DFT results

Ni2 Pb4 Pt1 (space group R-3m) by mTASK => D(E) averaged from about 0.2 eV below to about 0.2 eV above EF 0.416 states/eV per atom